Compound, System, Theory, Force pulling the NH back (at 71.56 fs) [eV/Å], Force pulling the NH back (at 98.56 fs) [eV/Å], Force pulling the NH back (at 124.04 fs) [eV/Å]
β-Si3N4(0001) surface with 6.0 NH2/nm² and 6.0 NH/nm², "recoil ejection of NH from the surface, individual trajectory after a 11.26 eV surface-normal kick toward the vacuum on NH as a whole, linked to the slab by 2 N–Si bonds, its N located 2.35 Å below the uppermost atom, 1.50 nm² cell at 0 K", r²SCAN molecular dynamics, 0.36, -0.12, 0.02